1. CrF3 (R-3c): DFT-HSE06 computed least direct gap 5.35 eV
2. Al4V2Sc (I4/mmm): r2SCAN, harmonic lowest optical phonon at Γ (negative if imaginary) by r2SCAN 164 cm⁻¹, highest phonon at Γ without the LO shift by r2SCAN 399 cm⁻¹, lowest phonon among the waves that double the cell (negative if imaginary) by r2SCAN 104 cm⁻¹, most imaginary phonon (negative, or 0 if there is none) by r2SCAN 0 cm⁻¹, top of the phonon spectrum by r2SCAN 399 cm⁻¹, mean phonon frequency by r2SCAN 254 cm⁻¹
3. Ba3Bi2O8 (R-3m): mBJ computed band gap in mBJ 2.74 eV
4. ReNb4 (R-3m), (11-26)-oriented surface: DFT-r2SCAN work function 3.78 eV
5. GaEu2Ca (P4/mmm): r2SCAN+rVV10 largest atomic moment 6.93 μB, magnetisation 0.00 T, size of the spin polarisation at Fermi level 0.00 %, lead of parallel spins over the best other order -47 meV per magnetic atom
6. BiTeO4 (Cc), (31-1)-oriented surface: DFT-r2SCAN surface energy 0.74 J/m2
7. ZnSrBaS3 (Pnma): DFT-HSE06 computed least direct gap 3.06 eV, density 4.22 g/cm³, energy above competing phases 23 meV/atom
8. InNi2Sc (Fm-3m): r2SCAN+rVV10 density 7.73 g/cm³, energy above competing phases 5 meV/atom, cohesive energy 4.64 eV/atom, states at Fermi level 0.58 per eV per atom